{"compound": "Ni(NO3)2·2H2O", "space_group": "P2_1/c", "method": "r²SCAN+U+rVV10", "remark": "without LO-TO splitting", "highest zone-center phonon frequency [cm⁻¹]": 3671}